Calculated properties

| Compound | Symmetry | System | Functional | Remark | Result |
|---|---|---|---|---|---|
| TiAu9 | C2/m, monoclinic | (0 1 0) face, thickness t = 4.0 Å | PBEsol | - | surface energy σ 1.25 J/m² |
| Sr2GdO4 | Pbam, orthorhombic | - | MACE-MPA-0 (machine-learned potential) | - | K_0 87 GPa |
| Pt7Ag5 | P2/m | Au substituting for Ag (next to 5 Ag and 7 Pt), 1 in 10 | HSE06 | - | near-Fermi-level density of states (DOS, window half-width ≈ 0.4 eV) 0.579 states/eV per atom |
| Pd2AuGa2 | P4/mbm, tetragonal | Cd dopant on an Au site, 1 in every 6 substituted | r2SCAN+SOC | doubtful: it includes the strain energy of another functional's geometry | substitutional energy -0.21 eV |
| TlHgInBr6 | P312, trigonal | - | r2SCAN | - | volume per atom 35.3 Å^3/atom |
| HfSeTe | P-3m1 | sheet, 2 layers | r2SCAN+rVV10 | - | conduction band minimum below the vacuum level 4.80 eV |
| Ta2N | P-31m | (11-20) surface, 7.9 Å film | r2SCAN+SOC | doubtful: it includes the strain energy of another functional's geometry | surface energy σ 3.38 J/m² |
| FeCo5Al4 | P4/mmm, tetragonal | - | PET-OMat-S (machine-learned potential) | - | E_f -0.49 eV/atom |
| Y3CBi | P4/mbm, tetragonal | - | r2SCAN | - | E_f -0.74 eV/atom |
| ordered InAs0.625Sb0.375 | Pm, monoclinic | Ga dopant on an In site (site 8 of 8), 1 in every 16 substituted | HSE06 | - | calculated electronic gap between occupied and empty levels 0.000 eV |
| La5Ga2 | C2/c, monoclinic | In dopant on a Ga site, 1 in every 8 substituted | SCAN+rVV10 | doubtful: the cells may differ in a second way, such as a distortion that only some of them made, so their differences needn't come from the stated change | near-Fermi-level density of states (DOS, window half-width ≈ 0.4 eV) 1.064 states/eV per atom |
| KTlCl2 | R-3m, rhombohedral | neutral K monovacancy, pure-element reservoirs, 28-atom supercell | LDA | doubtful: it includes the strain energy of another functional's geometry | formation enthalpy 4.65 eV |
| zirconium monogermanide | Pnma, orthorhombic | Ga dopant on a Ge site, 1 in every 16 substituted | r2SCAN | - | lattice parameter along the a axis 7.118 Å; b 3.908 Å; unit-cell parameter c 5.411 Å; average distance from the dopant site to its 9 nearest neighbors 2.795 Å; volume change per atom 0.069 % |
| InTeI | C2/m, monoclinic | neutral In antisite on the Te site, pure-element reservoirs, 36-atom supercell | r2SCAN+D3(BJ) | - | formation enthalpy 2.24 eV |
| Cd3SSe2 | P31m, trigonal | - | HSE06 | - | calculated largest E_g near the Fermi energy 1.702 eV; calculated electronic gap between occupied and empty levels 1.702 eV |
| lithium aluminum diselenide | I-42d, tetragonal | - | PET-OMat-S (machine-learned potential) | - | volume per atom 23.7 Å^3/atom |